First-principles data

r2SCAN run on Ni_Al at the Σ5 (310)[001] STGB of CsCl-type RuAl, substituting for Al 2.6 Å from the boundary plane, one solute atom per 0.84 nm² (remark: not checked against measurements) finished: ΔE_seg from a substitutional site in bulk RuAl (negative = attractive) = 0.20 eV
HSE06 on r2SCAN geometries run on In-Ga-Zn oxide (amorphous, 4:2:3 metal atomic ratio), O atom (bonded to 2 In, 1 Ga and 1 Zn; to 1 In, 1 Ga and 1 Zn without the defect; 3.80 Å from the defect) at an O vacancy holding one H (charge -1; as H on metal; the missing O was bonded to 3 In and 1 Zn; nearest metals In at 2.2 Å, In at 2.2 Å, Zn at 2.3 Å, In at 2.3 Å and Ga at 3.2 Å) (remark: such values missed their lab check; a learned potential made the glass; it may ionize in a larger cell; metals trap two of the electrons, and in HSE06 such forms are almost never as stable as charge +1) finished: ¹⁷O C_Q = -2.78 MHz
rev-vdW-DF2//r2SCAN+rVV10 run on OH-terminated amorphous SiO2 (4.1 OH nm⁻²), dichlorodimethylsilane adsorbed, 1.45 nm² cell (remark: not checked against measurements; one patch of a glass that a learned potential made; the slab has a lower form) finished: molecular ΔE_ads (negative for binding) = -0.75 eV
rev-vdW-DF2//r2SCAN+rVV10 run on bare Ru(0001), reaction SiH2(NEt2)2 → C8H21N2Si* + H* (by C-H scission; SiH2(NEt2)2 = bis(diethylamino)silane), 1.57 nm² cell (remark: r2SCAN+rVV10 missed its lab check on barriers; a lower path may exist; other bonds change too) finished: transition-state level, with the zero of energy at the separated reactants = -3.05 eV, highest barrier measured from an on-path minimum = 0.62 eV
scalar-relativistic LDA run on homonuclear pair of neutral nickel atoms in isolation, lowest electronic state found, head-on collision, by centre-of-mass energy (remark: not checked against measurements) finished: minimum approach distance at an energy of 1 eV = 1.513 Å, minimum approach distance at an energy of 3 eV = 1.454 Å, minimum approach distance at an energy of 10 eV = 1.327 Å, minimum approach distance at an energy of 30 eV = 1.156 Å, minimum approach distance at an energy of 100 eV = 0.940 Å, minimum approach distance at an energy of 300 eV = 0.730 Å
LAK on r2SCAN geometries run on amorphous InGaZnO4, O atom (bonded to 1 In, 1 Ga and 1 Zn at 1.84 to 2.13 Å) (the higher in coupling of 2 such), defect-free, quenched sample 5 (remark: such values missed their lab check; a learned potential made the glass) finished: ¹⁷O C_Q = 3.78 MHz
r2SCAN ΔSCF run on In-Ga-Zn oxide (amorphous, 1:2:1 metal atomic ratio), Ga atom (with a share of the trapped electrons; neighbours O at 1.86, 1.87 and 1.91 Å; nearest metal Zn at 2.70 Å; 1.61 Å from the defect) at an O vacancy (charge 0; the missing O was bonded to 2 Ga and 1 Zn; nearest metals Zn at 1.6 Å, Ga at 1.6 Å, Ga at 1.6 Å, Ga at 3.1 Å and Ga at 3.3 Å) (remark: not checked against measurements; a learned potential made the glass) finished: Ga 2p XPS binding energy shift vs. the mean over Ga atoms in the defect-free film = 0.04 eV
DD-RSH-CAM run on cubic SrTiO3 [Pm-3m], Zn on Sr's site (remark: the carriers may be the host's own; a charge may not be stable) finished: highest thermodynamically stable charge state = 2 e
optB88-vdW//rev-vdW-DF2 run on reaction Ta(N(CH3)2)5* → Ta(CH3NCH2)(N(CH3)2)4* + H* on Si-terminated TaSi2(10-12) (remark: the same calculation in rev-vdW-DF2 missed its lab check; the barrier may be too low, as DFT didn't follow the whole path) finished: barrier height from the adsorbed reactant to the transition state = 0.45 eV, transition-state level on the energy profile, with the gas-phase reactant as zero = -0.74 eV
r2SCAN+rVV10 run on pseudomorphic Al film on Zn(0001), 1 monolayer finished: Φ = 3.93 eV, nearest-neighbour distance between first-layer atoms and substrate Zn atoms = 2.85 Å, abs(m_s) per atom in the topmost layer, Hirshfeld partitioning = 0.00 μ_B
r2SCAN run on amorphous In2O3, O atom (bonded to 4 In; 3.57 Å from the defect) at an O vacancy (charge +2; the missing O was bonded to 4 In; nearest metals In at 2.1 Å, In at 2.2 Å, In at 2.9 Å, In at 3.0 Å and In at 3.9 Å) (remark: such values missed their lab check; a learned potential made the glass) finished: ¹⁷O C_Q = 2.99 MHz, asymmetry η_Q of the quadrupole coupling tensor = 0.70
a collision-limit estimate on ωB97M(2)//PBE0-D3(BJ) run on gas-phase reaction Se(OSiMe3)2 → Se(OSiMe3) + OSiMe3 (remark: not checked against measurements) finished: log10 of an upper bound on the high-pressure rate constant in s⁻¹ at 200 °C = -13.3, log10 of an upper bound on the high-pressure rate constant in s⁻¹ at 300 °C = -7.5, log10 of an upper bound on the high-pressure rate constant in s⁻¹ at 400 °C = -3.3
ωB97X-D3(BJ) run on gaseous RuH2(PF3)4⁻, doublet, anion of: dihydridotetrakis(trifluorophosphine)ruthenium finished: smallest ∠(P–Ru–P) = 93 °, widest P–Ru–P angle = 158 °
r2SCAN run on amorphous In-Zn mixed oxide with a molar In-to-Zn ratio of 1:3, O atom (bonded to 3 Zn; to 4 Zn without the defect; 3.32 Å from the defect) at an O vacancy (charge 0; the missing O was bonded to 2 In and 2 Zn; nearest metals In at 1.7 Å, Zn at 2.3 Å, In at 2.5 Å, Zn at 2.6 Å and Zn at 3.1 Å) (remark: such values missed their lab check; a learned potential made the glass; it may ionize in a larger cell; includes a lasting rearrangement of the glass) finished: ¹⁷O C_Q = 4.27 MHz, asymmetry η_Q of the quadrupole coupling tensor = 0.35
HSE06 on r2SCAN geometries run on In-Ga-Zn oxide (amorphous, 2:1:3 metal atomic ratio), O atom (bonded to 2 In, 1 Ga and 1 Zn; 3.19 Å from the defect) at interstitial H (charge -1; as a hydroxyl; nearest metals Zn at 2.4 Å, Zn at 2.5 Å, In at 2.6 Å, In at 2.6 Å and In at 2.7 Å) (remark: such values missed their lab check; a learned potential made the glass; metals trap two of the electrons, and in HSE06 such forms are almost never as stable as charge +1; includes a lasting rearrangement of the glass) finished: ¹⁷O C_Q = 2.63 MHz
PBE0-D3(BJ)//ωB97X-D3(BJ) run on product complex of the gas-phase protolysis Ru(EtCp)2 + N2H4 → Ru(NH2NH)(EtCp) + EtCpH, singlet; EtCpH: 1-ethylcyclopentadiene (remark: not checked against measurements) finished: enthalpy relative to the separated reactants at 298 K = 116.4 kJ mol⁻¹
ωB97X-D3(BJ) run on gas-phase oxidative addition IrCp + H2 → IrH2Cp finished: ΔS‡(298 K, 1 bar) from separated reactants on the triplet surface = -73.5 J/(mol K), zero-point correction to the triplet barrier height measured from the separated reactants = 3.5 kJ mol⁻¹
PBEsol on HSE06 geometries run on α-alumina [R-3c, No. 167], Cu in an interstitial position, charge +3, spin 1, about S6 symmetry, nucleus: Al with 6 O at 1.81 to 2.12 Å, 3.73 Å from the atom with the most spin, mean of 6 alike finished: ²⁷Al nuclear quadrupole coupling constant (NQCC) = 3.87 MHz, net spin within the atom's Voronoi cell = 0.003 electrons
CCSD(T)//ωB97X-D3(BJ) run on gas-phase ion-pair formation e⁻ + AlH2(NMe3) → AlH(NMe3)⁺ + H⁻ + e⁻ (remark: not checked against measurements) finished: thermodynamic threshold energy at 0 K = 8.07 eV
r2SCAN run on interstitial H near the interface of nitrided SiO2 on 4H-SiC(11-20), 3.8 Å into the 4H-SiC from interface 2, bonded to 1 C + 1 Si at charge +1, bonded to 3 Si at charge -1 (remark: one site in one model; the same calculation in HSE06 missed its lab check) finished: (+1/-1) charge transition level above the VBM of 4H-SiC = 1.40 eV
PBEsol at r2SCAN's lattice run on diamond cubic silicon, H in an interstitial position, charge -1, C3v symmetry (remark: may depend on the cell's size and k-points) finished: H-Si bond distance at the defect site = 1.758 Å
HISS run on O-site vacancy in amorphous quaternary In–Ga–Zn–O, In:Ga:Zn = 1:3:2, mean over sites (remark: a learned potential made the glass; not checked against measurements) finished: (+2/0) defect level below the bottom of the conduction band = 0.64 eV, CTL (+2/0) depth from the CBM, including any downhill hop at each charge = 0.47 eV, trap depth of ε(+2/0) below the CBM, no hop between the two charge states = 0.74 eV
r2SCAN+rVV10 run on hydroxyl-covered wurtzite-type ZnO(0001) with 5.6 bridged OH groups per nm², band of the umbrella of CH3 bonded to Si (3 modes per cell) at the reacting site after the step O-H* + SiMe3(NMe2) → O-SiMe3* + HNMe2, 1.1 nm² cell (remark: such values missed their lab check in r2SCAN+rVV10; the slab has an unscreened polarization field; the product may have lower forms) finished: lowest harmonic frequency in the band = 1244 1/cm, harmonic wave number of the uppermost mode in the band = 1261 1/cm, band position in the harmonic approximation with the electric vector perpendicular to the surface = 1258 1/cm, harmonic wavenumber for an electric field parallel to the surface = 1248 1/cm
ωB97X-D3(BJ) (ωB97X-V for some structures) run on reactant-side complex (gas-phase oxidative addition, Ru(C6H6) + HCl → RuH(C6H6)Cl), triplet finished: relative entropy at 298 K and 1 bar (vs. separated reactants) = -99.6 J/(mol K)
harmonic transition-state theory on optB88-vdW//rev-vdW-DF2 run on the reaction TiI2* → TiI* + I* on N/Ti-terminated TiN(100) (remark: the same calculation in rev-vdW-DF2 missed its lab check on barriers; the saddle has no imaginary mode on a rigid slab) finished: 200 °C forward rate constant, log10(k/s⁻¹) = -1.3, 300 °C forward rate constant, log10(k/s⁻¹) = 1.0, 400 °C forward rate constant, log10(k/s⁻¹) = 2.7, log₁₀(k_−1/s⁻¹), reverse step, per site with θ = 1 for each reacting adsorbate, T = 300 °C = 10.5
r2SCAN run on cubic SiC (3C, F-43m) with 6.25% of the carbon atoms replaced by boron (3.0×10²¹ cm⁻³), periodic array of neutral dopants, at the undoped r2SCAN lattice, no spin-orbit coupling (remark: not checked against measurements) finished: doping-induced valence band edge shift (aligned at the host cores) = 0.455 eV, spectral weight P_Km(k) of the valence band edge state = 75 %, B contribution to the valence band maximum = 17 %, energy shift of the bottom of the conduction band on doping, with the cores of the host atoms lined up = 0.140 eV, Bloch spectral weight of the CB edge = 99 %, atom-projected weight of B at the conduction band edge E_C = 2.0 %
r2SCAN+rVV10 run on 4-atom Ir nanocluster on a bare rutile TiO2(110) support, lowest form found, unreacted with the surface (remark: this method missed its lab check; depends on the slab's thickness) finished: energy per atom to break the cluster up completely into isolated adatoms on the surface = 2.17 eV, dissociation energy for loss of one atom as an isolated adatom = 3.33 eV, E/atom above the bulk metal = 2.74 eV, E_b = (E_slab + n E_atom − E_cluster/slab)/n = 4.84 eV, ΔE of fission into supported clusters of size 2 and 2 = 3.41 eV
optB86b-vdW on r2SCAN geometries run on NiSi (nickel monosilicide) [Pnma, No. 62], Ge in an interstitial position (remark: not checked against measurements; it pushes an atom of Si off its site) finished: dissolution energy of Ge, referenced to bulk Ge = 3.30 eV
r2SCAN+rVV10 run on antiparallel-stacked PtSe2 bilayer (interlayer sliding, AbC AcB → AbC BaC), at +4% biaxial strain, sites lettered from the bottom, anions in capitals (remark: this method missed its lab check) finished: shear DW width (FK model) = 3.04 nm
optB88-vdW//PBE0-D3(BJ) run on gas-phase reaction SiH3I → SiHI + H2 (remark: the same calculation in ωB97M-V missed its lab check on main-group barriers) finished: one-step enthalpy of activation, 298 K = 223.1 kJ mol⁻¹
DD-PBE0 + transition-state theory with r2SCAN prefactors run on hydrogen interstitial defect in amorphous In-Ga-Zn oxide of metal composition In:Ga:Zn = 3:1:1 (remark: a learned potential made the glass; the activation energy is too high, to judge by measurements) finished: standard deviation over samples of the activation energy of the defect's diffusivity at charge +1, 100 to 400 °C = 0.13 eV
r2SCAN+rVV10 on rev-vdW-DF2 geometries run on bare Cu2O(111), ordered monolayer of the thiol C6H6S (R-SH → RS* + H*, R = phenyl, H* on a surface anion), 4.84 molecules per nm², 3 per cell (remark: not checked against measurements; a non-stoichiometric surface may be more stable; the molecules pull a cation off the surface, and may etch it) finished: monolayer formation energy per molecule from the uncoated substrate and the vapor (negative values favorable) = -2.07 eV